At the r²SCAN level, Ca2Ni (001) (Cmcm) (4.0 Å slab) shows a surface formation energy of 0.70 J/m².
According to PBEsol, BaCa2Mg2Sn2 (R-3m) (remark: without LO-TO splitting) has a highest phonon wavenumber at q = 0 (without LO–TO splitting) of 257 cm⁻¹.
At the PBEsol level, In2AlP2Sb (Cm) (remark: doubtful: it relaxed to a cell whose proportions differ from the given one's by over 8%) shows a volume per atom of 26.4 Å³ per atom.
At the r2SCAN+SOC level, the (110) surface of TiAuZn2 (F-43m) (4.4 Å film) (remark: doubtful: it includes the strain energy of another functional's geometry) shows a surface formation energy of 1.29 J/m².
According to PBEsol, Ti2Pd2AlSb (110) (I-42d) (6.4 Å slab) has a surface formation energy of 1.80 J/m².
According to LDA, a sheet of Sn2PtSe6 (R-3) (2 layers) has an ionization potential of 5.87 eV.
According to r²SCAN, a neutral Sc vacancy (site 4 of 4) in Sc4InGa3N8 (P3m1) (48-atom cell) has a mean radial displacement of the defect's first coordination shell (positive outward) of 0.179 Å and a largest displacement magnitude among host-lattice atoms of 0.235 Å.
At the HSE06 level, a neutral Ga-on-Sb antisite (site 2 of 6) in Ga5AlSb6 (Pm) (24-atom cell) shows a calculated width of the largest electronic gap close to EF of 0.590 eV and a calculated ε(lowest unoccupied) − ε(highest occupied) of 0.000 eV.
According to HSE06, a Se-for-Sb substitution (site 5 of 5) in Ga5AlPSb5 (P1) (1/10 substitution) (remark: doubtful: it includes the strain energy of another functional's geometry) has a substitutional energy of -0.12 eV.
At the HSE06 level, a Zr-for-Ta substitution in TaSiC2 (P-4m2) (1/8 substitution) shows an average DOS within approximately ±0.4 eV of the Fermi level of 0.191 states/eV per atom.
At the GW (G0W0@r2SCAN) level, a Te-for-Zn substitution in zincite (ZnO) (1/18 substitution) (remark: doubtful) shows a calculated width of the largest electronic gap close to EF of 1.457 eV. Measurements on undoped ZnO (adamantine, P63mc) find a band gap of 3.3 eV (300 K).
According to r²SCAN, TiMnAl2 (110) (P4/mmm) (7.8 Å slab) has an average distance from each atom to its closest neighbor of 2.693 Å, a film thickness (nucleus to nucleus) of 6.092 Å and a minimum nearest-neighbour distance of 2.667 Å.
At the PBEsol level, a neutral La-site vacancy in La2Pd4ZnAl3 (C222) (30-atom simulation cell, with respect to the elemental phases) shows a defect formation energy of 3.69 eV.
At the MS-B86bl level, a (110) thin film of TiFe2Rh (slab thickness of about 8 Å) (remark: doubtful) shows an average DOS within approximately ±0.2 eV of the Fermi level of 0.680 states/eV per atom, a spin polarization near the Fermi level of -21.31 % and a largest single-site spin moment (m_max) of 3.039 μ_B.
At the HSE06 level, a W-for-Nb substitution in Cs5Nb2S4Cl9 (Immm) (1/4 substitution) shows a unit-cell parameter a of 7.433 Å, a b of 10.46 Å, a lattice constant c of 16.52 Å, a doped-site bond distance d_avg, averaged over the 9 nearest neighbours of 2.528 Å and a per-atom volume change ΔV/V0 of -0.600 %.
At the PBEsol level, ScPd2In7 (I4/mmm) shows a bulk elastic modulus of 80 GPa.